| crystal | space group | case | functional | remark | result |
|---|---|---|---|---|---|
| complexation of aqueous MoO2(OH)2(H2O) by C6H8O7 to form MoO2(C6H7O7)(OH) plus 2 H2O | - | ligand, in any protonation state: citrate | PBE0-D3(BJ)/SMD//B3LYP-D4 with no outer waters | not checked against measurements, and ωB97M-V/SMD's mean absolute error on binding constants is 8.1 log units | logarithm of the equilibrium constant (log_10 K) at 25 °C 4.4 |
| the reaction MoOCl3(g) + 3/2 H2(g) → Mo(s) + 1/2 O2(g) + 3 HCl(g) | - | - | r2SCAN+rVV10//rev-vdW-DF2 | this method missed its lab check, putting depositions too far uphill | E_elec(products) − E_elec(reactants) 2.96 eV; reaction free energy at 200 °C with each gas at 1 bar 2.45 eV; reaction free energy at 300 °C with each gas at 1 bar 2.34 eV; reaction free energy at 400 °C with each gas at 1 bar 2.24 eV |
| N2 on the (101) face of low-cristobalite SiO2 bearing 4.9 single silanol groups per nm² | - | coverage 0.61 per nm², intact | HSE06-D3//r2SCAN+rVV10 | the same calculation in r2SCAN+rVV10 missed its lab check | ΔE_ads (negative means binding) -0.18 eV |
| substrate-free GeO2 film (tetragonal rutile, P42/mnm) with (101) orientation and 6 layers of cations | - | 2×1 cell, with 1 NH3 taken up on each face per 46 Å² cell | r2SCAN+rVV10 | not checked against measurements; sensitive to the arrangement of H; the k-mesh can miss a band edge | ionisation energy I (mean of top and bottom faces) 5.95 eV; E_ea averaged over the two sides 4.04 eV; calculated energy gap (counting any surface states) 1.91 eV |
| gaseous NS | - | name: nitrogen monosulfide | ωB97M-V without VV10//ωB97X-D3(BJ) | - | permanent dipole moment (PDM) 1.90 D |
| AlClI2 adsorbed on Al-terminated γ-TiAl(110) | - | - | rev-vdW-DF2 | this method missed its lab check | binding energy to the surface (negative if bound) -2.23 eV; reaction energy to form it from solid aluminum and gaseous HCl, HI and H2 -5.03 eV |
| amorphous InGaZnO4 | - | Ga atom (bonded to 4 O; 3.94 Å from the defect) at an O vacancy holding one H (charge +1; as H on metal; the missing O was bonded to 1 In and 3 Zn; nearest metals Zn at 1.8 Å, Zn at 2.0 Å, In at 2.2 Å, Zn at 2.6 Å and Ga at 3.3 Å) | HSE06 on r2SCAN geometries | such values missed their lab check; a learned potential made the glass | ⁷¹Ga quadrupolar coupling constant C_Q 18.9 MHz |
| gaseous NbF2Cl3⁺ | - | doublet, cation of: trichlorodifluoroniobium | ωB97X-D3(BJ) | - | minimum Hirshfeld atomic spin population ρ_s(Cl) 0.00; max. Hirshfeld spin on any one Cl atom 0.50 |
| AlNi | Pm-3m | γ-line for a rigid shift of 1/2[1-11] on the (110) plane, under 2% compressive biaxial strain in the plane | RPBE on r2SCAN geometries | not checked against measurements | unstable stacking fault energy γ_usf with in-plane relaxation also allowed 667 mJ/m² |
| CH3NCH2_ads → CH3NCH_ads + H_ads on silicon-terminated TaSi2(10-12) | - | - | RPBE//rev-vdW-DF2 | not checked against measurements | ΔE_r (each adsorbed species calculated separately) 0.23 eV |
| amorphous Ga2O3 | - | Ga atom (neighbours O at 1.87, 1.87 and 1.92 Å; H at 1.56 Å; nearest metal Ga at 2.85 Å; 1.56 Å from the defect) at an O vacancy holding one H (charge -1; as H on metal; the missing O was bonded to 3 Ga; nearest metals Ga at 1.5 Å, Ga at 1.7 Å, Ga at 2.2 Å, Ga at 2.9 Å and Ga at 3.4 Å) | r²SCAN | not checked against measurements; a learned potential made the glass; metals trap two of the electrons, and in HSE06 such forms are almost never as stable as charge +1; includes a lasting rearrangement of the glass; without the cell's charged background, about 0.2 eV higher per unit of positive charge; with the core hole its sign may differ | initial-state contribution to the Ga 1s binding energy shift from the average over Ga atoms in the defect-free film -0.19 eV; initial-state Ga 1s core-level binding energy shift relative to the same atom in the defect-free structure -0.08 eV |
| amorphous In-Ga-Zn oxide (In:Ga:Zn = 2:1:2) | - | Zn atom (bonded to 4 O; 3.86 Å from the defect) at an O vacancy holding one H (charge +1; as H on metal; the missing O was bonded to 3 In and 1 Ga; nearest metals Ga at 1.8 Å, In at 2.4 Å, In at 2.5 Å, In at 2.5 Å and Ga at 3.6 Å) | r²SCAN | not checked against measurements; a learned potential made the glass; without the cell's charged background, about 0.2 eV higher per unit of positive charge; with the core hole its sign may differ | initial-state contribution to the Zn 1s binding energy shift from the average over Zn atoms in the defect-free film 0.39 eV; initial-state Zn 1s core-level binding energy shift relative to the same atom in the defect-free structure 0.06 eV |
| rupture of the silicon–carbon bond of the low-k organosilicate model compound Si(OSiH3)2(OH)-CH3 by the F⁻ anion in an aqueous medium | - | 3 further explicit waters, etchant at 1 mol/L, associative path | PBE0-D3(BJ)/SMD//B3LYP-D4 | this method missed its lab check; the change with temperature is unreliable | per-bond log10 TST rate (rate in s⁻¹) for 1 M etchant at T = 80 °C -14.0 |
| V_O defect in the interface region of a-SiO2 on a-InGaZnO4, interface model 2 | - | 1.7 Å into the amorphous SiO2 from interface 1 | HISS | one site in one model; includes a wider rearrangement of the stack; the same calculation in HSE06 missed its lab check | defect level (+2/0) above E_V of a-InGaZnO4 2.87 eV |
| Co substituting for Si at the Σ11 (113)[1-10] symmetric tilt grain boundary in fluorite CoSi2 | - | 1.07 solute atoms per nm² | r2SCAN + Landauer transport | this method missed its lab check on pure metals' clean boundaries; what a magnetic solute adds depends strongly on the functional; the functionals differ on the solute's moment; may not be converged | spin-up specific resistance 3.32 fΩ m²; RA_↓ 3.45 fΩ m² |
| gas-phase dissociative electron attachment e⁻ + HfCl3(OiPr) → HfCl2(OiPr)⁻ + Cl | - | - | B2GP-PLYP-D3(BJ)//ωB97X-D3(BJ) | not checked against measurements | thermochemical reaction threshold ΔE(0 K) 4.41 eV |